Calculated properties

Formula	Case	Functional	Remark	Mean bond length in cation layer 1 (counted from the polarization's positive face) [Å]	Mean bond length in cation layer 2 (counted from the polarization's positive face) [Å]	Mean bond length in cation layer 3 (counted from the polarization's positive face) [Å]	Mean bond length in cation layer 4 (counted from the polarization's positive face) [Å]	Mean bond length in cation layer 5 (counted from the polarization's positive face) [Å]	Mean bond length in cation layer 6 (counted from the polarization's positive face) [Å]
slab model of the orthorhombic Pca21 ZrO2 (101) surface (free-standing, 12 cation layers)	polar axis along c, 1×2 supercell, 1 O²⁻ transferred from the negative to the positive surface per 74 Å²	r²SCAN+rVV10	not checked against measurements	2.049	2.142	2.150	2.149	2.150	2.149